Crystal, Symmetry, System, Functional, Remark, Result
single Sr adatom on suspended graphene containing a triple vacancy, -, at its adsorption site, r2SCAN+rVV10, this method missed its lab check, distance of the atom from the monolayer mid-plane 1.75 angstrom
the reaction CH2CHNH2* → CHCHNH2* + H* on Si-terminated NiSi2(111), -, -, harmonic transition-state theory on optB88-vdW//rev-vdW-DF2, the same calculation in rev-vdW-DF2 missed its lab check on barriers, log10 k_fwd (s⁻¹) at 200 °C 2.5; log10 k_fwd (s⁻¹) at 300 °C 4.7; log10 k_fwd (s⁻¹) at 400 °C 6.2; log10 of the reverse reaction rate per site in s⁻¹ at unit coverages and 300 °C 2.3; log10 of the reaction probability per gas-surface collision at 300 °C -5.2
orthorhombic Al2 Ti1, Cmmm, "Al self-interstitial (Al_{i}), near-⟨100⟩ Al-Al dumbbell on the Al sublattice, a axis shorter than b", RPBE + dilute-defect thermodynamics with r2SCAN vibrations, not checked against measurements, "base-10 logarithm of the equilibrium number of defects per lattice site at 400 °C in the stoichiometric compound -25.3; log10 of the equilibrium defect site fraction (per lattice site) at 400 °C, 0.2 at.% Al excess -23.6; log10 of the equilibrium defect site fraction (per lattice site) at 400 °C, 0.2 at.% Ti excess -27.0"
"Ga-substituted Al0.75Sc0.25N in the zinc blende structure, with a Ga cation site fraction of 16.7%", -, "no applied stress, one SQS realization with cell contents Al28Sc12Ga8N48", DFT (PBEsol), not checked against measurements, "energy difference from the wurtzite phase, E − E_wurtzite 82.8 meV per formula unit"